Computed values

Formula	Symmetry	Method	Nickel 3d occupation number per atom	Centre of gravity of the occupied Ni 3d states with respect to the Fermi energy [eV]	Silicon 3p occupation number per atom	Centre of gravity of the occupied Si 3p states with respect to the Fermi energy [eV]	Phosphorus 3p occupation number per atom	Centre of gravity of the occupied P 3p states with respect to the Fermi energy [eV]
Ni2SiP	Pmmn	r2SCAN	8.8	-2.88	2.8	-4.20	3.7	-4.81